Simulation summary

formula & space group & system & functional & electronic density of states near the Fermi level (within about 0.4 eV) [states/eV per atom] \\
\hline
Ta₃V₂C₅ & R3̄m & neutral vacancy on the tantalum sublattice (site 1 of 2), 40-atom cell & PBEsol & 0.355 \\
Cu2Sn3 & P63/mmc & - & r2SCAN & 0.380 \\